{"formula": "SiF* → F* + Si* step on silicon-terminated CoSi2(111)", "xc": "optB88-vdW//rev-vdW-DF2", "remark": "the same calculation in rev-vdW-DF2 missed its lab check; the saddle has no imaginary mode on a rigid slab", "intrinsic activation energy of the surface step, from the adsorbed reactant [eV]": 0.78}
{"formula": "gaseous [CaMe2]2", "xc": "PBE0-D3(BJ)", "dipole moment [D]": 9.25, "E_HOMO [eV]": -4.86, "calculated HOMO–LUMO gap [eV]": 3.19, "E_ZPE [kJ/mol]": 347.3, "entropy at 298 K and standard pressure [J/(mol K)]": 497, "wavenumber of the strongest IR-active mode in the harmonic approximation [cm⁻¹]": 478}
{"formula": "bare Mo(110) surface", "case": "C atom (in C6H5S; bonded to H and 2 C, and to 2 Mo of the surface) of reacted PhSH (split into C6H5S (on Mo) and H (on Mo)), θ = 0.89 nm⁻²", "xc": "RPBE ΔSCF on r2SCAN+rVV10 geometries", "remark": "not checked against measurements; other products may be lower", "core-level C 1s binding-energy shift (relative to C bonded to H and 2 C in gaseous PhSH, 1.39 and 1.39 Å from its heavy neighbours, after adding the adsorbate-free surface's work function) [eV]": -1.01}
{"formula": "the gas-phase dissociative electron attachment e⁻ + Al(OiPr)3 → Al(OiPr)2 + OiPr⁻", "xc": "PBE0-D3(BJ)//ωB97X-D3(BJ)", "remark": "not checked against measurements", "thermochemical threshold at 0 K [eV]": 3.10}
{"formula": "MgCu2-type CaAl2", "xc": "RPBE", "remark": "not checked against measurements", "ballistic conductance per unit area across the (001) plane [×10¹⁵ S/m²]": 0.652, "ballistic conductance per unit area across the (110) plane [×10¹⁵ S/m²]": 0.651, "ballistic conductance per unit area across the (111) plane [×10¹⁵ S/m²]": 0.603, "average Sharvin conductance per unit area over all plane orientations [×10¹⁵ S/m²]": 0.647}
{"formula": "tetragonal (P42/nmc) phase of ZrO2 doped with Ca on 3.12% of cation sites, with 1.56% of the O sites vacant for charge compensation", "case": "epitaxial constraint: polar phase (111), biaxial strain +3%, orientation of lowest energy for this phase, 1 SQS, Zr31CaO63", "xc": "r2SCAN+rVV10", "remark": "the tetragonal cell is distorted, and is tetragonal only on average", "crystal density [g cm⁻³]": 5.786, "effective IR-active phonon frequency [cm⁻¹]": 226}
{"formula": "glassy InGaZnO4", "case": "O atom (bonded to 2 In and 1 Ga; to 3 In and 1 Ga without the defect; 2.68 Å from the defect) at interstitial H (charge -1; as H on metal; nearest metals In at 1.8 Å, In at 1.9 Å, Ga at 3.1 Å, Ga at 3.2 Å and Zn at 3.4 Å)", "xc": "LAK on r2SCAN geometries", "remark": "such values missed their lab check; a learned potential made the glass; usually not the lowest form at this charge; includes a lasting rearrangement of the glass", "electric quadrupole coupling constant C_Q of the O-17 nucleus [MHz]": 4.79}
{"formula": "SiH2Cl2 + Si2H6 → SiH3SiHCl2 + SiH4 (silylation, gas phase)", "xc": "r2SCAN-D4//ωB97X-D3(BJ)", "remark": "not checked against measurements", "enthalpy change from reactants to products at 298 K [kJ/mol]": 1.0}
{"formula": "gas-phase dissociation GeCl3(NHMe)⁻ → GeCl3⁻ + NHMe", "xc": "ωB97M-V//ωB97X-D3(BJ)", "remark": "not checked against measurements", "ΔE_diss(0 K) [eV]": 0.87}
{"formula": "solid Ta(acac)(OMe)4", "case": "Pbca molecular crystal, 8 f.u. per primitive cell", "xc": "rev-vdW-DF2", "calculated density [g cm⁻³]": 2.153, "shortest of the three unit-cell edge lengths [Å]": 7.315, "second-longest unit-cell edge [Å]": 14.218, "max(a, b, c) [Å]": 23.978}
{"formula": "IrAl film growth on IrAl(110) (Al/Ir termination) from Ir(CH2CHCH2)3–Al(N(CH3)2)3–H2 thermal ALD cycles", "case": "doses: 10 Pa for 2 s then 100 Pa for 10 s then 100 Pa for 10 s, with 5 s purges", "xc": "a mean-field microkinetic model on r2SCAN+rVV10//rev-vdW-DF2 (worse than guessing on published processes)", "remark": "this model missed its lab check; the model has no sink for the precursor's carbon, so any that stays limits growth; self-limited growth, off the film's composition, with solid AlN favoured", "net growth per cycle of aluminum at a deposition temperature of 300 °C [atoms/nm²]": 1.9, "net growth per cycle of iridium at a deposition temperature of 300 °C [atoms/nm²]": 0.79}
{"formula": "L12 NbRu3", "sg": "Pm-3m", "xc": "DFT (r2SCAN)", "remark": "not checked against measurements", "ballistic conductance per unit area across the (001) plane [×10¹⁵ S/m²]": 1.53, "ballistic conductance per unit area across the (110) plane [×10¹⁵ S/m²]": 1.52, "ballistic conductance per unit area across the (111) plane [×10¹⁵ S/m²]": 1.55, "average Sharvin conductance per unit area over all plane orientations [×10¹⁵ S/m²]": 1.54}
{"formula": "dissociation of adsorbed cyclo[C(CH2CH3)(O)CHCHCHCH] into adsorbed EtCp and adsorbed O on the Rh(211) surface", "xc": "rev-vdW-DF2", "remark": "not checked against measurements", "reaction energy for separately adsorbed reactants and products [eV]": -0.97}
{"formula": "the gas-phase ligand exchange HfCl4 + Zn(C2H5)2 → Hf(C2H5)Cl3 + Zn(C2H5)Cl", "xc": "PW6B95-D3(BJ)//ωB97X-D3(BJ)", "remark": "not checked against measurements", "enthalpy change from reactants to products at 298 K [kJ/mol]": 19.5}
{"formula": "Pca2₁ HfO2 with 6.25% Nd on cation sites, compensated by vacancies on 1.56% of O sites", "case": "single-domain (111) epitaxial film at +2% in-plane biaxial strain, single Hf30Nd2O63 SQS, 1 ∥ long axis, 3 ∥ polarization defined relative to the fluorite phase", "xc": "r2SCAN+rVV10", "remark": "not checked against measurements", "elastic stiffness constant C44 [GPa]": 82, "elastic stiffness constant C55 [GPa]": 62, "elastic stiffness constant C66 [GPa]": 103}
{"formula": "clean (110) face of InP", "case": "reaction Ga(C2H5)3(g) → Ga(C2H5)2* + C2H5* (dissociative adsorption; Ga(C2H5)2 goes to the P atom and C2H5 to the In atom) at two top atoms that surface each other across a trough (bare In and bare P), 1.47 nm² supercell", "xc": "transition-state theory on HSE06-D3(BJ)//r2SCAN+rVV10", "remark": "r2SCAN+rVV10 missed its lab check on barriers", "common logarithm of the rate constant in s⁻¹ for the adsorbed reactant to cross the barrier at 400 °C": 11.3, "common logarithm of the rate constant in s⁻¹ for the adsorbed reactant to cross the barrier at 550 °C": 11.6, "common logarithm of the rate constant in s⁻¹ for the adsorbed reactant to cross the barrier at 700 °C": 11.8}
{"formula": "the gas-phase dissociative electron attachment e⁻ + SnH3(SMe) → SnH3⁻ + SMe", "xc": "PBE0-D3(BJ)//ωB97X-D3(BJ)", "remark": "not checked against measurements", "thermochemical threshold at 0 K [eV]": 1.02}
{"formula": "α-quartz SiO2", "case": "H interstitial defect next to a native O interstitial, net magnetization 0 μB (q = +1), 1 μB (q = 0), metastable geometry for q = 0", "xc": "DFT (r2SCAN)", "remark": "a lower electronic state was found; the carrier changes its orbital on the way; one vibration describes it poorly; such barriers missed their lab check, and real ones can be far lower", "Eb,p (classical, CC diagram, q = 0 before capture) [eV]": 0.32}
{"formula": "CuAu-type GaInAs2", "case": "Ga-site Ru, ordered alloy, lowest-energy configuration for each charge state", "xc": "hybrid DFT (HSE06)", "remark": "not checked against measurements", "change in defect formation energy at -1.5% volumetric strain under hydrostatic deformation, charge state 0 [meV]": -30, "strain-induced shift in formation energy under -2% in-plane biaxial strain on (001), charge state q = 0 [meV]": 25, "ΔE_form (-1% strain, uniaxial stress ∥ [100] of tetragonal cell, q = 0, most stable orientation) [meV]": -28, "ΔE_form (+1% strain, uniaxial stress ∥ [100] of tetragonal cell, q = 0, most stable orientation) [meV]": -37}
{"formula": "amorphous In-Ga-Zn-O (In:Ga:Zn = 4:2:3)", "case": "Zn atom (with a share of the trapped electrons; neighbours O at 1.96, 2.02 and 2.04 Å; nearest metal In at 2.63 Å; 2.3 Å from the defect) at interstitial H (charge -1; as a hydroxyl; nearest metals Zn at 2.3 Å, Zn at 2.3 Å, Zn at 2.5 Å, In at 2.7 Å and In at 3.1 Å)", "xc": "r2SCAN ΔSCF", "remark": "not checked against measurements; a learned potential made the glass; it may ionize in a larger cell; metals trap two of the electrons, and in HSE06 such forms are almost never as stable as charge +1; without the cell's charged background, about 0.2 eV higher per unit of positive charge", "Zn 2p binding energy relative to the average for zinc in the defect-free film [eV]": 0.06}
{"formula": "a-In-Zn-O (cation ratio In:Zn = 2:1)", "case": "O atom (bonded to 3 In and 1 Zn; 3.73 Å from the defect) at an O vacancy holding one H (charge +1; as H on metal; the missing O was bonded to 3 In; nearest metals In at 2.0 Å, In at 2.1 Å, In at 2.8 Å, In at 3.3 Å and In at 3.7 Å)", "xc": "LAK on r2SCAN geometries", "remark": "such values missed their lab check; a learned potential made the glass", "electric quadrupole coupling constant C_Q of the O-17 nucleus [MHz]": 2.31}
{"formula": "tetragonal (P42/nmc) HfO2 with Dy on 12.5% of the cation sites and compensating vacancies on 3.12% of the O sites", "case": "stress-free, one quasi-random Hf28Dy4O62 cell", "xc": "DFT (PBEsol)", "remark": "the same calculation in r2SCAN+rVV10 missed its lab check; the tetragonal cell is distorted, and is tetragonal only on average", "energy relative to the polar orthorhombic Pca2_1 phase [meV per formula unit]": -9.9}
{"formula": "wz-AlN:Zn,Zr with 8.33% Zn and 8.33% Zr as percentages of all cation sites", "case": "(0001)-oriented film at -3% biaxial strain, single Al40Zn4Zr4N48 special quasirandom structure", "xc": "r2SCAN+rVV10", "average Born dynamical charge of N transverse to the c axis [e]": -2.61, "mean Z*33 of N (3 ∥ c) [e]": -2.78}
{"formula": "CH3OH adsorbed on Ru(0001) precovered with 1.9 (EtCp) per nm²", "case": "1.59 nm² cell", "xc": "RPBE//rev-vdW-DF2", "remark": "the same calculation in rev-vdW-DF2 missed its lab check on clean surfaces; the clean surface's cell may differ in width; it binds differently on the clean surface", "shift in adsorption energy vs. the clean surface (positive if weaker) [eV]": 0.14}
{"formula": "F⁻ + BiF4⁺ ion-pair channel of gas-phase BiF5 under electron impact", "xc": "CCSD(T)//ωB97X-D3(BJ)", "remark": "not checked against measurements", "thermochemical threshold at 0 K [eV]": 10.44}
{"formula": "TiSi2(001) (Strukturbericht C54, clean surface)", "case": "F atom (in F4Mo; bonded to Mo, and to Ti of the surface; one of 2 alike) of reacted MoF6 (split into F4Mo (on Si and Ti) and 2 × F (on Ti)), θ = 0.64 nm⁻²", "xc": "RPBE ΔSCF on r2SCAN+rVV10 geometries", "remark": "not checked against measurements; the thin slab distorts; the surface is metastable, as it has a lower form; other products may be lower", "F 1s binding energy shift relative to F bonded to Mo in gas-phase MoF6 (work function of the adsorbate-free surface added) [eV]": -4.43}
{"formula": "hydroxylated m-HfO2(-111) slab with 2.3 singly coordinated and 2.3 bridge-bonded OH groups per nm² of surface", "case": "C atom (bonded to 3 H and C) of intact adsorbed acetic acid, θ = 0.76 nm⁻²", "xc": "r2SCAN ΔSCF on r2SCAN+rVV10 geometries", "remark": "not checked against measurements; at best metastable, as a reacted form is lower", "C 1s BE shift (reference: C attached to C and 3 H in AcOH vapor) [eV]": -0.80, "ΔBE_initial-state(C 1s) vs. C bonded to 3 H and C in AcOH(g) [eV]": 0.38, "final-state contribution to the C 1s core-level shift relative to C bonded to 3 H and C in gas-phase AcOH [eV]": -1.18}
{"formula": "reaction Ir(EtCp)(cod)* → Ir(cod)* + (EtCp)* on Ir(111) precovered with 1.2 (EtCp) per nm²", "case": "1.61 nm² cell, cod: 1,5-cyclooctadiene", "xc": "harmonic transition-state theory on optB88-vdW//rev-vdW-DF2", "remark": "the same calculation in rev-vdW-DF2 missed its lab check on clean surfaces' barriers; the barrier may be too high, as the path starts above the reactants' lowest state; the saddle is mainly another motion than the bond's breaking; may be too fast, as any rise to the separated fragments isn't counted", "200 °C forward rate constant, log10(k/s⁻¹)": -0.8, "300 °C forward rate constant, log10(k/s⁻¹)": 1.6, "400 °C forward rate constant, log10(k/s⁻¹)": 3.2}
{"formula": "Cl⁻ + SnCl(CO)⁺ ion-pair channel of gas-phase SnCl2(CO) under electron impact", "xc": "B2GP-PLYP-D3(BJ)//ωB97X-D3(BJ)", "remark": "not checked against measurements", "thermochemical threshold at 0 K [eV]": 7.21}
{"formula": "2H-AlN", "case": "native N interstitial, charge +1, spin 1, about Cs symmetry, nucleus: Al with 4 N at 1.87 to 1.90 Å, 4.46 Å from the atom with the most spin, mean of 2 alike", "xc": "hybrid DFT (HSE06)", "remark": "the isotropic part lacks core polarization", "isotropic ²⁷Al HFCC [MHz]": 2.93, "axial hyperfine coupling constant b of ²⁷Al with A∥ = a + 2b [MHz]": 0.51}
{"formula": "amorphous In-Ga-Zn oxide (In:Ga:Zn = 3:1:1)", "case": "O atom (bonded to 2 In and 1 Ga at 1.86 to 2.07 Å), defect-free, quenched sample 1", "xc": "HSE06 on r2SCAN geometries", "remark": "such values missed their lab check; a learned potential made the glass", "electric quadrupole coupling constant C_Q of the O-17 nucleus [MHz]": 3.86}
{"formula": "reaction FeCl2(CO)4(g) + e⁻ → FeCl2(CO)3⁻(g) + CO⁺(g) + e⁻", "xc": "B2GP-PLYP-D3(BJ)//ωB97X-D3(BJ)", "remark": "not checked against measurements; spin-contaminated", "thermochemical threshold at 0 K [eV]": 12.08}